A Zn atom (neighbours O at 1.87, 1.90 and 1.95 Å; nearest metal Ga at 3.21 Å) in amorphous InGaZnO4 with a low mass density of 4.75 g cm⁻³ (pristine, quenched model 4) was studied in r2SCAN (remark: not checked against measurements; a learned potential made the glass), where its initial-state ΔBE(Zn 1s) vs. the Zn mean in the defect-free film equals 0.42 eV.